Simulation summary

ordered KCd0.5Zn0.5As (P-6m2, #187) / WC (remark: doubtful: the cell is unstable against strain in DFT) / bulk modulus K 31 GPa
MoNi2Al (Fm-3m, #225) / GGA-PBE / bulk modulus K 197 GPa
GaAlNP (P3m1, #156) / GGA-PBEsol / bulk modulus K 119 GPa
NaAlSi (P4/nmm, #129) / WC / bulk modulus K 42 GPa
Ti (Fm-3m) / GGA-PBEsol / bulk modulus K 114 GPa [measured: Ti (α, P63/mmc): bulk modulus = 108.4 GPa]
Mn2CoNi (Pmmm, #47) / MEAM (force field) / bulk modulus K 173 GPa
ordered HgS0.5Te0.5 (P3m1, #156) / GGA-PBEsol / bulk modulus K 48 GPa
Ru2FeNi (C2/m) / MACE-MPA-0 (machine-learned potential) / bulk modulus K 215 GPa
Li4SrSe2I2 (P4/mmm, #123) / MACE-MPA-0 (machine-learned potential) / bulk modulus K 24 GPa
MnZn (Pm-3m) / PET-OMat-S (machine-learned potential) / bulk modulus K 86 GPa
Sn3SSe2 (P-3m1, #164) / MACE-MPA-0 (machine-learned potential) / bulk modulus K 50 GPa
ordered Sr0.5Ca0.5ZrO3 (P4/mmm, #123) / rigid-ion Morse (force field) / bulk modulus K 184 GPa